DFT results

Within r2SCAN, an O atom (bonded to 3 In; 2.63 Å from the defect) at an O vacancy holding two H (charge +2; as one H on metal and a hydroxyl; the missing O was bonded to 2 In and 1 Ga; nearest metals Ga at 1.9 Å, In at 2.0 Å, In at 2.3 Å, Ga at 3.3 Å and Zn at 3.6 Å) in a-InGaZnO₄ obtained at a quenching rate of 3 K ps⁻¹ (remark: not checked against measurements; a learned potential made the glass; without the cell's charged background, about 0.2 eV higher per unit of positive charge; with the core hole its sign may differ) is found to have an initial-state O 1s binding energy relative to the average for oxygen in the defect-free film of -0.78 eV and an initial-state chemical shift of the O 1s XPS binding energy from the same atom's defect-free value of -0.06 eV.